Computed values

α-cristobalite SiO$_2$(101) surface with 4.9 single silanol groups per nm², N atom (in C9H17HfN2O3; bonded to 2 C and Hf; accepting an H bond from O; one of 2 alike) of the adsorbed product of the step O-Hf(C5H5)(NMe2)2* + O3 → O-Hf(C5H5)(NMe2)(NMeCH2-OOOH)* (earlier: HfCp(NMe2)3 binds at O-H and loses NMe2 as HNMe2), at a coverage of 0.61/nm² / PBEsol ΔSCF on r2SCAN+rVV10 geometries (remark: its lab check passed, but had no case like this; the product may have lower forms) / core-level N 1s binding energy (from the vacuum level of the adsorbate-free surface, calibrated to one measured line) 403.83 eV
amorphous InGaZnO4, Zn atom (bonded to 5 O; 2.25 Å from the defect) at interstitial H (charge +1; as a hydroxyl; nearest metals Zn at 2.2 Å, Ga at 2.3 Å, In at 2.4 Å, In at 2.6 Å and Zn at 2.7 Å) / HSE06 on r2SCAN geometries (remark: such values missed their lab check; a learned potential made the glass; the sign means little, as η is near 1) / quadrupole coupling C_Q of ⁶⁷Zn 21.7 MHz
gas-phase dissociative electron attachment e⁻ + SbCl2(OEt) → SbCl(OEt)⁻ + Cl / CCSD(T)//ωB97X-D3(BJ) (remark: not checked against measurements) / thermochemical threshold energy at 0 K 2.01 eV
bare Cu(111), RuO4 adsorbed on a full inhibitor layer of acetylacetone (enol) (bound by Hacac → C5H7O2* + ½ H2; 2.7 per nm²), 1.48 nm² cell / optB88-vdW//r2SCAN+rVV10 (remark: not checked against measurements; the inhibitors move aside, over an unknown barrier) / molecular adsorption energy (negative if bound) -3.15 eV
aqueous cleavage of the Si-O bond of Si-OH at a corner of the cage Si4O6, whose other corners bear H (a cluster model of SiO2) by HF with H3O⁺, 1 M pre-complexed etchant, +3 explicit H2O, associative route / r2SCAN-D4/SMD//B3LYP-D4 (remark: this method missed its lab check) / Gibbs energy barrier at 25 °C (largest rise from the reactants or any minimum reached first) 46.1 kJ/mol / log10 of the Eyring rate per bond in s⁻¹ (25 °C, 1 mol/L of preassociated etchant) 4.7
AuAl (P21/m), interstitial Al, cell with β = 92° / r2SCAN + transition-state theory with r2SCAN vibrations (remark: this method missed its lab check on diffusion in compounds; a lower path may exist) / log10 of the defect's own diffusion coefficient in cm²/s at 300 °C (across (100)) -5.6
hcp Ru(0001) / L12 Al3Lu(111) junction, stacking from bottom to top, 13:3 coincidence cell, strain ≤ 2.3%, close-packed rows rotated by 16° from one crystal to the next / r2SCAN (remark: an idealized interface) / net Bader charge per area of the lower Ru -9.2 e/nm² / net Bader charge per area of the upper Al3Lu 9.2 e/nm²
crystalline InP (F-43m) containing 6.25 Sn_In impurities per hundred In sites (1.2×10²¹ cm⁻³), ordered doping with neutral centers, lattice parameters constrained to undoped r2SCAN+rVV10 values, excluding spin-orbit coupling / HSE06 on r2SCAN geometries (remark: not checked against measurements) / Fermi level above the conduction band edge (undoped host with as many electrons in rigid bands) 1.088 eV / density of states at the Fermi level (undoped host with as many electrons in rigid bands) 7.3e+21 per eV per cm³
SH⁺ formation by elimination of neutral Al(SH)$_2$ from gas-phase Al(SH)$_3$⁺ / ωB97M-V//ωB97X-D3(BJ) (remark: not checked against measurements) / dissociation energy at 0 K 4.92 eV
gaseous MoBr(CO)3, name: bromotricarbonylmolybdenum / CCSD(T)//ωB97X-D3(BJ) (remark: not checked against measurements) / vertical ionization energy 8.73 eV / adiabatic ionization energy 8.31 eV / vertical electron affinity 3.17 eV / adiabatic electron affinity 3.60 eV / anion vertical detachment energy 3.91 eV
the gas-phase dissociative ionization e⁻ + GaMe2(NHtBu) → GaMe(NHtBu)⁺ + CH3 + 2 e⁻ / B2GP-PLYP-D3(BJ)//ωB97X-D3(BJ) (remark: not checked against measurements) / thermochemical threshold energy at 0 K 8.99 eV
Al(N(CH3)2)2(Me-amd) adsorbed on Al-terminated RuAl(100), Me-amd: N,N'-dimethylacetamidinate / optB88-vdW//rev-vdW-DF2 (remark: the same calculation in rev-vdW-DF2 missed its lab check) / adsorption energy (negative if bound) -3.00 eV / formation energy (against Al(s), CH4(g), NH3(g) and H2(g)) 3.30 eV
Cl-atom loss on electron ionization of gaseous GaCl$_3$(PH$_3$) (products: GaCl$_2$(PH$_3$)⁺ + Cl + 2 e⁻) / r2SCAN-D4//ωB97X-D3(BJ) (remark: not checked against measurements) / thermochemical threshold energy at 0 K 11.08 eV
reaction 2 Co(tmeda)Cl2(g) + SiHCl3(g) + 3 H2(g) → Co2Si(s) + 2 tmeda(g) + 7 HCl(g), tmeda: tetramethylethylenediamine / r2SCAN+rVV10//rev-vdW-DF2 (remark: this method missed its lab check, putting depositions too far uphill) / electronic reaction energy 4.26 eV / reaction free energy with each gas at 1 bar (200 °C) 2.06 eV / reaction free energy with each gas at 1 bar (300 °C) 1.64 eV / reaction free energy with each gas at 1 bar (400 °C) 1.22 eV
CH3C(C)CH2 adsorbed on Al/Co-terminated CoAl(110) / r2SCAN+rVV10//rev-vdW-DF2 (remark: the same calculation in rev-vdW-DF2 missed its lab check; the slab's lower magnetic state isn't used) / formation energy (against CH4(g) and H2(g)) 3.65 eV
the aqueous cleavage of the Si-N bond of Si(NH2)3-NHSiH3 (a cluster model of silicon nitride) by H2F3⁻, 3 further explicit waters, etchant at 1 mol/L, associative path / ωB97M-V/SMD//B3LYP-D4 (remark: this method missed its lab check; probably overstates the barrier, as another protonated group would leave first; ωB97M-V's Si-N barriers are far below those from measured etch rates) / gas-phase electronic part of the Gibbs energy barrier at 25 °C 45.3 kJ/mol / continuum solvation part of the Gibbs energy barrier at 25 °C -11.2 kJ/mol / zero-point part of the Gibbs energy barrier at 25 °C -1.2 kJ/mol / thermal enthalpy part of the Gibbs energy barrier at 25 °C -4.4 kJ/mol / entropic (-TΔS) part of the Gibbs energy barrier at 25 °C 10.6 kJ/mol
phosphosilicate glass (P/Si molar ratio 0.125, simulated as Si$_{32}$P$_4$O$_{74}$), reaction P-O + H2 → P-H + H-O of one molecule with one P-O bond, one representative bond, r = 1.55 Å, attacked atom P (neighbors O ×4), leaving atom O (neighbors P ×1, Si ×1, bond angle 145°) / rev-vdW-DF2 on r2SCAN+rVV10 geometries (remark: barely checked against measurements; the glass is a bond-switching model; probably about 0.2 eV too low, to judge by coupled cluster on molecules; the highest of 2 saddles; the H passes by way of another atom; a higher saddle may lie on the way) / transition-state energy (relative to the free gas and the empty glass) 2.17 eV / activation barrier (from the molecule's lowest state beside the bond) 1.95 eV
breakdown of RhCl(PF3)2 already adsorbed on rhodium (111) into RhCl(PF3)* and PF3* / harmonic transition-state theory on optB88-vdW//rev-vdW-DF2 (remark: the same calculation in rev-vdW-DF2 missed its lab check on barriers; it probably has a faster way to split) / log10 of the forward rate constant in s⁻¹ (200 °C) 11.8 / log10 of the forward rate constant in s⁻¹ (300 °C) 12.0 / log10 of the forward rate constant in s⁻¹ (400 °C) 12.2 / log10 of the backward rate constant in s⁻¹ (300 °C, per site at unit coverages) 8.6 / log10 of the reaction probability per collision from the gas (300 °C) 0.0
N vacancy near the interface of Si$_3$N$_4$ on the polar faces of Al$_{0.25}$Ga$_{0.75}$N, interface 2 between Al$_{0.25}$Ga$_{0.75}$N (N face, (000$\bar{1}$)) and amorphous Si$_3$N$_4$, 5.3 Å into the Si$_3$N$_4$, 3 Si nearest neighbours / TASK (remark: one site in one model; one charge is only metastable; includes a wider rearrangement of the stack; a lower state of another sort isn't counted; the same calculation in HSE06 missed its lab check) / transition level above valence band of Al0.25Ga0.75N (+1/0) 3.99 eV
electron-induced cleavage of a free Fe(CO)(NO) molecule into neutral Fe(NO), the CO⁺ fragment ion and 2 outgoing electrons / B2GP-PLYP-D3(BJ)//ωB97X-D3(BJ) (remark: not checked against measurements; a ground state's spin is unsure) / thermochemical threshold energy at 0 K 15.22 eV
SiBrCl2 adsorbed on Si-terminated C49-TiSi2(021) (axes a < c < b) / rev-vdW-DF2 (remark: some starts fell apart, so it may be short-lived) / shortest bond from adsorbate Si to surface Si 2.34 Å / longest Cl-Si bond length within the adsorbate 2.08 Å / Si-Br bond length within the adsorbate 2.24 Å
pristine Ru(0001), surface Ru atom (bonded to 9 Ru, and to F of the adsorbate; level with the adsorbate-free surface's top heavy atom; one of 2 alike) beside intact adsorbed SF4, at a coverage of 0.99/nm² / PBEsol ΔSCF on r2SCAN+rVV10 geometries (remark: its lab check passed, but had no case like this; at best metastable, as a reacted form is lower) / core-level Ru 3d5/2 binding energy (from the Fermi level, calibrated to one measured line) 279.83 eV / core-level Ru 3d5/2 binding-energy shift (relative to the substrate's own line) -0.17 eV
perovskite-type PrScO$_3$, Pnma, stress-free, axes a$_{pc}$ ≤ b$_{pc}$ ≤ c$_{pc}$ / LDA (remark: not checked against measurements) / mean bond angle at the anions that join octahedra 146.9 degrees / largest deviation of a cell angle from 90° 2.0 degrees
bimolecular metathesis of gaseous Si(CH$_3$)$_3$(N(CH$_3$)$_2$) and BH$_3$ to gaseous SiH(CH$_3$)$_2$(N(CH$_3$)$_2$) and BH$_2$CH$_3$ / ωB97M-V//ωB97X-D3(BJ) (remark: not checked against measurements) / reaction enthalpy at 298 K -8.2 kJ/mol / Gibbs energy of reaction at 100 °C and 1 bar -19.3 kJ/mol / Gibbs energy of reaction at 200 °C and 1 bar -22.1 kJ/mol / Gibbs energy of reaction at 300 °C and 1 bar -24.8 kJ/mol / Gibbs energy of reaction at 400 °C and 1 bar -27.5 kJ/mol
the reaction (EtCp)* + O* → cyclo[C(CHCH3)CHCHCHCH]* + OH* on Ni(111) / optB88-vdW//rev-vdW-DF2 (remark: the same calculation in rev-vdW-DF2 missed its lab check; the barrier may be too low, as DFT didn't follow the whole path) / activation barrier from the separately adsorbed reactants 0.98 eV
bare Mo(110), reaction Mo(C6H6)2 → C12H11Mo* + H* (by C-H scission) at a full inhibitor layer of acetic acid (bound by AcOH → C2H3O* + O* + ½ H2; 3.9 per nm²), less one molecule per cell,, 1.54 nm² cell, gas at 10 Pa / transition-state theory on optB88-vdW//r2SCAN+rVV10 (remark: not checked against measurements; a spectator ligand has slipped on or left its metal; a structure isn't fully relaxed; an unconfirmed saddle; the inhibitors move aside, over an unknown barrier; with estimated vibrations) / log10 of the reaction probability per collision (250 °C) 0.0
In dangling bond (backed by two As and one O) with Si in place of the In near the interface of HfO2 on In-terminated InAs(001), 0.2 Å deep in InAs, from interface 1 at its cation-terminated top (001) face bordering HfO$_2$ / HSE06 (remark: one site in one model; shallow levels aren't counted) / stable charge across the gap of InAs 1 e
interstitial N at the coincidence interface of tetragonal MoSi2(110) with β-Si3N4(0001), A = 0.53 nm² per solute, coincidence lattice of 3:1 surface meshes, azimuthal rotation 29.9°, Si$_3$N$_4$ strained by 3.1% and 2.8% / RPBE (remark: not checked against measurements; an idealized interface, with no sites tried inside the Si3N4) / segregation energy from an interstitial site in bulk MoSi2 (negative if bound) (most stable site) -3.20 eV
alpha-Ga2O3 (R-3c), Na on Ga's site, charge -2, no free-carrier scattering, 1e20 defects/cm³ / r2SCAN + T-matrix and Boltzmann transport (remark: this method missed its lab check on dopants that give free carriers; the defect's scattering is probably a little low) / lattice thermal conductivity at 300 K (perpendicular to c) 14.9 W/(m K) / lattice thermal conductivity at 300 K (along c) 15.8 W/(m K)
one extra Ru atom in carbon-doped silicon oxide (SiCOH) with a 1:3 methyl-to-Si ratio, +1 charge state, average over supercells / DD-PBE0 on r2SCAN geometries (remark: not checked against measurements; the glass is a bond-switching model) / barrier to migrate 10 Å from its lowest site 0.63 eV
H$_3$PO$_4$ attack on a B(OH)$_2$-NHSiH$_3$ cluster representing SiBN with B–N bond rupture in aqueous medium, 3 additional explicit H₂O, etchant at 1 mol L⁻¹, associative reaction path / PBE0-D3(BJ)/SMD//B3LYP-D4 (remark: this method missed its lab check) / Gibbs energy barrier at 25 °C (largest rise from the reactants or any minimum reached first) 50.8 kJ/mol / log10 of the Eyring rate per bond in s⁻¹ (25 °C, 1 mol/L of etchant) 3.9
amorphous In-Ga-Zn-O (In:Ga:Zn = 1:4:1), O vacancy (charge +1; the missing O was bonded to 1 In and 2 Ga; nearest metals Ga at 1.8 Å, Ga at 2.0 Å, In at 3.1 Å, Ga at 3.2 Å and Zn at 3.3 Å) / HSE06 on r2SCAN geometries (remark: not checked against measurements; a learned potential made the glass; this form is never the stable one in HSE06) / standard deviation of the whole ESR pattern from In, Ga and H hyperfine splittings 112.6 mT / standard deviation of the whole ESR pattern from In, Ga and H hyperfine splittings (without the nucleus that adds most) 7.6 mT / participation ratio of the spin (as a share of a cell of about 170 atoms) 0.025